Computed values

formula; symmetry; case; theory; result
Dy2Ni2Te; P-6m2, No. 187; -; HSE; calculated band gap 0.00 eV
MnNaSe2; I-4m2, No. 119; -; PBEsol+DMFT; calculated band gap 0.00 eV
Pb2SeTe; R-3m; +1.5% biaxial strain in the (0001) plane; r²SCAN; lowest zone-center optical phonon frequency (negative if imaginary) -29.02 cm-1
La4SiSeS2; P2/m; -; PET-OMat-S (machine-learned potential); "polycrystalline shear modulus in the Voigt-Reuss-Hill approximation 36.09 GPa; Young's modulus E in the Hill approximation 91.79 GPa; isotropic Poisson ratio (VRH) 0.272; longitudinal acoustic velocity (polycrystalline average) 4.580 km s⁻¹; transverse acoustic velocity vT in polycrystalline form 2.564 km s⁻¹; Debye temperature ΘD from the average sound velocity 281.6 K"